AgPt<sub>2</sub>Se<sub>4</sub> in P2/m was studied in r²SCAN, where its m* of holes at 14° from the c-axis equals 0.38 m_0, its hole effective mass at 14° from the a* axis equals 1.4 m_0 and its b-axis hole mass m<sub>h</sub>,b equals 1.9 m_0.

Within r²SCAN, PbSO3 in Pnma is found to have a computed volume deformation potential of the minimum direct band gap of -3.99 eV and a K of 58.8 GPa.

Hf<sub>4</sub>C<sub>2</sub>Se in R-3m was studied in r²SCAN, where its imaginary part of the interband dielectric function at 0.5 eV equals 1.6, its imaginary part of the interband dielectric function at 0.75 eV equals 12, its imaginary part of the interband dielectric function at 1 eV equals 31, its imaginary part of the interband dielectric function at 1.25 eV equals 31, its imaginary part of the interband dielectric function at 1.5 eV equals 28 and its imaginary part of the interband dielectric function at 2 eV equals 16.

La2Rh5Zn12 in R-3m was studied in r²SCAN, where its mean ε2 over 800–2500 nm (interband only, no Drude term) equals 52.